the gas-phase dissociative electron attachment e⁻ + InMe3(SMe2) → InMe3⁻ + Me2S by PBE0-D3(BJ)//ωB97X-D3(BJ) (remark: not checked against measurements) => thermochemical threshold energy at 0 K 0.33 eV
dissociative electron attachment to gas-phase Co(O)H2 yielding Co(O)H⁻ + H by B2GP-PLYP-D3(BJ)//ωB97X-D3(BJ) (remark: not checked against measurements; the double hybrid and the other functionals disagree; spin-contaminated; a species has a lower, rearranged form; the neutral has a lower form) => thermochemical threshold energy at 0 K -1.84 eV